First-principles data

crystal & system & method & R(In-Si) in the transition-state geometry, new bond [Å] & R(C-Si) in the transition-state geometry, new bond [Å] & TS bond length of the In–C bond that is cleaved [Å] & lower bound on the imaginary mode frequency at the first-order saddle point [cm-1] \\
\hline
clean Si(111)-2x2, adatom model & reaction In(CH3)3(g) → In(CH3)2* + CH3* (dissociative adsorption; In(CH3)2 goes to the Si rest atom and CH3 to the Si adatom) at an adatom and the nearest rest atom (bare Si and bare Si), 1.54 nm² supercell & r²SCAN+rVV10 & 2.72 & 2.71 & 2.32 & 137 \\